DFT results

compound; space group; theory; remark; formation energy [eV per atom]
ordered Cd0.5Mg0.5S0.75Se0.25; R3m, no. 160; PET-OMat-S+D3(BJ) (machine-learned potential); -; -1.02
Ba2Se3; I41md, no. 109; SOGGA; -; -1.60
WRu; Pmma; BLYP; doubtful: it includes the strain energy of another functional's geometry; 0.11
GaSnSr2Si; Pm, no. 6; RPA@r²SCAN; -; -0.49